Computed values

| Formula | System | Theory | Remark | Result |
|---|---|---|---|---|
| monolayer of MoS2, then modified (S replaced by F: 2.9 per nm²) | recoil ejection of MoF from the surface, kick along the outward normal to the group MoF as a whole with ligands that it shared with its neighbours, which has 3 Mo-S, 2 Mo-F and 1 F-Mo bonds to the surface and whose Mo lies 1.51 Å below the highest atom, 1.40 nm² cell at 0 K, one trajectory after a recoil of 11.29 eV, the departing fragment being the kicked atoms with any ligands that hung on them, less any that have broken away | r2SCAN molecular dynamics | - | magnetic moment within the departing fragment's atomic spheres at 13.73 fs 0.00 μB; magnetic moment within the departing fragment's atomic spheres at 28.15 fs 2.72 μB; magnetic moment within the departing fragment's atomic spheres at 46.95 fs 3.09 μB; magnetic moment within the departing fragment's atomic spheres at 65.55 fs 3.26 μB; magnetic moment within the departing fragment's atomic spheres at 88.39 fs 3.02 μB; magnetic moment within the departing fragment's atomic spheres at 108.01 fs 3.22 μB |
| OH-terminated a-SiO$_2$, reconstructed, then dosed with HF at 0.7 nm⁻² | recoil ejection of Si(OH)2 from the surface, single-trajectory MD, 16.64 eV recoil of the whole Si(OH)$_2$ group along the outward surface normal, 2 Si-O bonds to the surface, Si 2.52 Å below the highest atom, 1.45 nm² cell, 0 K, departing fragment including ligands taken along by the kicked atoms and excluding any that broke off | r2SCAN molecular dynamics | a learned potential made the glass | magnetic moment within the departing fragment's atomic spheres at 7.54 fs 0.00 μB; magnetic moment within the departing fragment's atomic spheres at 15.09 fs 0.00 μB; magnetic moment within the departing fragment's atomic spheres at 24.29 fs 0.00 μB; magnetic moment within the departing fragment's atomic spheres at 36.28 fs 0.00 μB; magnetic moment within the departing fragment's atomic spheres at 48.28 fs 0.00 μB; magnetic moment within the departing fragment's atomic spheres at 63.28 fs 0.00 μB |
| m-HfO$_2$($\bar{1}$11) (bare, then O exchanged for 2 Cl, 5.3/nm²) | recoil ejection of HfCl2 from the surface, 19.99 eV recoil along the outward surface normal applied to HfCl$_2$ as a unit, bridging ligands included, 4 Hf-O and 2 Cl-Hf surface bonds, Hf 5.73 Å beneath the topmost atom, 1.31 nm² supercell, T = 0 K, single MD trajectory, fragment taken as the kicked atoms with any ligands carried along, less any that detached | r2SCAN molecular dynamics | may be off, as the trajectory didn't conserve energy well | magnetic moment within the departing fragment's atomic spheres at 363.38 fs 0.00 μB; magnetic moment within the departing fragment's atomic spheres at 404.12 fs 0.00 μB; magnetic moment within the departing fragment's atomic spheres at 448.19 fs 0.00 μB; magnetic moment within the departing fragment's atomic spheres at 492.64 fs 0.00 μB |
| Si0.5Ge0.5(100), with OH on each dimer's Si and H on its Ge, on alternate sides of the row | recoil ejection of GeH from the surface, kick along the outward normal to the group GeH as a whole, which has 3 Ge-Si bonds to the surface and whose Ge lies 2.14 Å below the highest atom, 1.22 nm² cell at 0 K, one trajectory after a recoil of 8.597 eV, the departing fragment being the kicked atoms with any ligands that hung on them, less any that have broken away | r2SCAN molecular dynamics | - | magnetic moment within the departing fragment's atomic spheres at 11.8 fs 0.00 μB; magnetic moment within the departing fragment's atomic spheres at 23.8 fs 0.00 μB; magnetic moment within the departing fragment's atomic spheres at 37.3 fs 0.00 μB; magnetic moment within the departing fragment's atomic spheres at 56.15 fs 0.00 μB; magnetic moment within the departing fragment's atomic spheres at 81.43 fs 0.00 μB; magnetic moment within the departing fragment's atomic spheres at 112.32 fs 0.69 μB |
| initially bare W(110), then modified (added Cl: 7.1 per nm²) | recoil ejection of W from the surface, kick along the outward normal to the W atom, which has 10 W-W and 2 W-Cl bonds to the surface and lies 1.93 Å below the highest atom, 0.85 nm² cell at 0 K, one trajectory after a recoil of 13.18 eV, the departing fragment being the kicked atoms with any ligands that hung on them, less any that have broken away | r2SCAN molecular dynamics | - | magnetic moment within the departing fragment's atomic spheres at 157.51 fs 4.26 μB; magnetic moment within the departing fragment's atomic spheres at 202.17 fs 4.05 μB; magnetic moment within the departing fragment's atomic spheres at 260.22 fs 3.76 μB; magnetic moment within the departing fragment's atomic spheres at 367.31 fs 3.96 μB |
| (111) surface of aluminum, initially bare, with 7.3 hydrogen atoms added per square nanometer | recoil ejection of AlH from the surface, kick along the outward normal to the group AlH as a whole, which has 2 Al-Al and 3 Al-H bonds to the surface and whose Al lies 1.58 Å below the highest atom, 0.83 nm² cell at 0 K, one trajectory after a recoil of 3.967 eV, the departing fragment being the kicked atoms with any ligands that hung on them, less any that have broken away | r2SCAN molecular dynamics | the fragment may still share charge with the slab where its flight was stopped | magnetic moment within the departing fragment's atomic spheres at 10.15 fs 0.00 μB; magnetic moment within the departing fragment's atomic spheres at 21.87 fs 0.00 μB; magnetic moment within the departing fragment's atomic spheres at 37.5 fs 0.00 μB; magnetic moment within the departing fragment's atomic spheres at 55.28 fs 0.00 μB; magnetic moment within the departing fragment's atomic spheres at 72.87 fs 0.00 μB |
| β-Si$_3$N$_4$(0001) carrying 6.0 nm⁻² Cl and 6.0 nm⁻² NH | recoil ejection of SiCl from the surface, single-trajectory MD, 33.22 eV recoil of the whole SiCl group along the outward surface normal, 3 Si-N bonds to the surface, Si 1.80 Å below the highest atom, 1.50 nm² cell, 0 K, departing fragment including ligands taken along by the kicked atoms and excluding any that broke off | r2SCAN molecular dynamics | - | magnetic moment within the departing fragment's atomic spheres at 5.39 fs 0.00 μB; magnetic moment within the departing fragment's atomic spheres at 10.87 fs 0.00 μB; magnetic moment within the departing fragment's atomic spheres at 16.49 fs 0.30 μB; magnetic moment within the departing fragment's atomic spheres at 23.2 fs 0.07 μB; magnetic moment within the departing fragment's atomic spheres at 29.08 fs 0.00 μB; magnetic moment within the departing fragment's atomic spheres at 36.12 fs 0.01 μB |
| initially bare amorphous InGaZnO4, then modified (added HCl: 6.0 per nm²) | recoil ejection of GaCl from the surface, kick along the outward normal to the group GaCl as a whole with ligands that it shared with its neighbours, which has 4 Ga-O and 1 Cl-Zn bonds to the surface and whose Ga lies 3.52 Å below the highest atom, 1.16 nm² cell at 0 K, one trajectory after a recoil of 14.28 eV, the departing fragment being the kicked atoms with any ligands that hung on them, less any that have broken away | r2SCAN molecular dynamics | may be off, as the trajectory didn't conserve energy well; a learned potential made the glass | magnetic moment within the departing fragment's atomic spheres at 106.3 fs 0.00 μB; magnetic moment within the departing fragment's atomic spheres at 133.3 fs 0.00 μB; magnetic moment within the departing fragment's atomic spheres at 167.8 fs 0.00 μB; magnetic moment within the departing fragment's atomic spheres at 202.3 fs 0.00 μB; magnetic moment within the departing fragment's atomic spheres at 248.8 fs 0.00 μB |